{"compound": "a free-standing (011) film of 8 cation layers cut from polar orthorhombic (Pca21) ZrO2", "system": "polar axis c, with 3 × (O added as a peroxide) on each face per 38 Å² cell", "method": "r²SCAN+rVV10", "remark": "not checked against measurements", "mean cation Bader charge in cation layer 7 (counted from the polarization's positive face) [e]": 2.68, "mean cation Bader charge in cation layer 8 (counted from the polarization's positive face) [e]": 2.61}
{"compound": "a free-standing (101) film of 8 cation layers cut from polar orthorhombic (Pca21) Hf0.5Zr0.5O2", "system": "polar axis c, Hf and Zr in alternate planes, 1×2 cell, with 3 × (F⁻ added on the positive face and O replaced by F on the negative face) per 74 Å² cell", "method": "r²SCAN+rVV10", "remark": "not checked against measurements", "mean cation Bader charge in cation layer 7 (counted from the polarization's positive face) [e]": 2.67, "mean cation Bader charge in cation layer 8 (counted from the polarization's positive face) [e]": 2.62}
{"compound": "Pca2_1 HfO2 (101) slab in vacuum (8 cation layers)", "system": "polar axis c, with 1 × (NH2⁻ added on the positive face and H⁺ added on the negative face) per 36 Å² cell", "method": "r²SCAN+rVV10", "remark": "not checked against measurements", "mean cation Bader charge in cation layer 7 (counted from the polarization's positive face) [e]": 2.66, "mean cation Bader charge in cation layer 8 (counted from the polarization's positive face) [e]": 2.60}